{"formula": "gaseous As(SH)2", "case": "name: bis(sulfanyl)arsenic", "xc": "binary-encounter-Bethe (BEB) theory on G0W0 levels//ωB97X-D3(BJ)", "remark": "not checked against measurements", "total ionisation cross section σ_ion for 50 eV electrons [Å²]": 13.0, "total ionisation cross section σ_ion for 70 eV electrons [Å²]": 12.9, "total ionisation cross section σ_ion for 100 eV electrons [Å²]": 11.9, "total ionisation cross section σ_ion for 200 eV electrons [Å²]": 8.68, "total ionisation cross section σ_ion for 500 eV electrons [Å²]": 4.77, "total ionisation cross section σ_ion for 1000 eV electrons [Å²]": 2.82}